First-principles data

Crystal, Space group, Theory, Result
ZnCr3O(PO4)3, "P21/m, No. 11", r2SCAN+U, n-type DOS effective mass 6.0 m_0; effective density of states for electrons at T = 300 K 3.7e+20 cm⁻³; energy separation to the next conduction band of the same spin 0.07 eV; separation between E_c↑ and E_c↓ 0.00 eV; hole effective mass m_p* 9.2 m_0; m_dh* 7.2 m_0
Fr2VCl5F, I4mm, HSE, theoretical smallest direct gap 2.80 eV; theoretical energy gap including spin-orbit interaction 2.78 eV
Pd2Te, "I4/mmm, No. 139", r²SCAN, atomic volume 17.9 Å^3/atom
TaNi4Au, "F-43m, No. 216", r²SCAN, tantalum 5d density of states at the Fermi energy per eV per tantalum atom 0.44; nickel 3d density of states at the Fermi energy per eV per nickel atom 0.74; gold 5d density of states at the Fermi energy per eV per gold atom 0.075